Calculated properties

AuCuSi (F-43m), neutral O interstitial, 24-atom cell
functional: HSEsol
DOS near EF (about ±0.4 eV): 0.273 states/eV per atom

Al4CaIr2Rh (#166)
functional: DFT-r2SCAN
DOS near EF (about ±0.2 eV): 0.170 states/eV per atom

Nb2PtNi (I4/mmm)
functional: r²SCAN+rVV10
DOS near EF (about ±0.4 eV): 0.693 states/eV per atom

Co3Ir2Rh (#156)
functional: SOGGA
DOS near EF (about ±0.2 eV): 1.184 states/eV per atom
spin polarization near the Fermi level: -28.12 %
maximum atom-resolved spin moment: 1.738 μ_B